Calculated properties

Pd10ZnIn in C2/m | GAM | volume 16.2 Å³ per atom